Computed values

compound; space group; method; 5p-projected electron count per In site in the occupied bands; centre of gravity of the occupied In 5p states with respect to the Fermi energy [eV]
orthorhombic Ba6Zn2In; Immm; DFT (r2SCAN); 3.5; -0.75